Calculated properties

Formula & Symmetry & System & Theory & Remark & Result \\
\hline
ε-bismuth trioxide & - & Ni in an interstitial position & r²SCAN, against HSE06's band edges & - & donor depth below E$_c$ 0.26 eV; acceptor charge transition level referenced to the VBM 3.01 eV; ionization energy of the deepest defect level, measured from the nearer band edge 1.29 eV \\
MgAl$_2$GeN$_4$ & Pc & - & DFT-HSE06 & - & calculated band gap 4.61 eV \\
Zr$_5$ZnSb$_2$ & I4/mcm & - & r²SCAN, harmonic & - & lowest zone-centre optical mode frequency calculated with r2SCAN (negative if imaginary) 74 1/cm; ω$_{max}$(Γ) (r2SCAN, no LO-TO splitting) 271 1/cm; softest cell-doubling zone-boundary phonon in r2SCAN (imaginary frequencies given as negative) 46 1/cm; phonon ω$_{min}$ (r2SCAN, negative if imaginary, else 0) 0 1/cm; highest lattice vibrational frequency from the r2SCAN meta-GGA 272 1/cm; r²SCAN mean phonon frequency 149 1/cm \\
Cu$_2$NiSiO$_5$ & C2/m & gap: HSE06, wavelength: 589, thickness: 500 & r²SCAN+U with independent particles and HSE06's gap, at long wavelengths & - & zero-frequency IPA refractive index n(0) 1.90; Δn(ω→0) in the IPA 0.061 \\
Na$_2$HgTe$_2$ & Ibam & - & DFT-HSE06 & - & calculated E$_g$^dir 1.64 eV \\
Ag$_2$InGaTe$_4$ (110) surface & I$\bar{4}$ & - & r²SCAN+rVV10 & - & specific surface energy 0.39 J m⁻² \\
YNi4Si & Cmmm & (110) surface & RPBE & - & RPBE adsorption energy of H -0.81 eV; RPBE adsorption energy of S -2.95 eV; hydrogen adsorption energy minus sulfur adsorption energy calculated with the RPBE functional 2.14 eV \\
ZrTaN$_3$ & Ibca & - & DFT-r2SCAN & - & mass density 8.48 g/cc; cohesive energy 7.14 eV/atom \\
CaSm16Zn7Sb32 & I-42m & - & r²SCAN+rVV10 & 4f moments left out & magnetic moment per atom 0.00 μB/atom \\
Ba8ZrTi7O24 & I4mm & - & DFT-r2SCAN & - & mass density 6.01 g/cc; energy relative to the most stable decomposition products 5 meV per atom; cohesive energy 6.50 eV/atom \\
CuSbP$_2$Te$_6$ & R$\bar{3}$ & - & r²SCAN+rVV10 & - & V/N 30.1 Å³ per atom \\
WAl$_3$ & I4/mmm & - & DFT-r2SCAN & - & mass density 7.37 g/cc; energy relative to the most stable decomposition products 77 meV per atom; cohesive energy 4.81 eV/atom; DOS at the Fermi level 0.60 per eV per atom \\
Sr$_3$Sc$_2$O$_6$ & I4/mmm & - & G0W0@r²SCAN (with r²SCAN's spin-orbit coupling added) & - & calculated lowest direct energy gap at the G0W0 level including spin–orbit interaction 4.67 eV; calculated offset of the smallest direct gap above the band gap in G0W0 with SOC 0.00 eV \\
In$_2$ZrSe$_3$ (10$\bar{1}$) surface & P2$_1$/m & - & r²SCAN+rVV10 & - & specific surface energy 0.21 J m⁻² \\
NiGeO2 & P21/c & - & r²SCAN+U & - & V/N 13.5 Å³ per atom \\
Sc4SiS2 & Cmcm & - & r²SCAN+rVV10 & - & ΔE$_f$ -1.51 eV/atom \\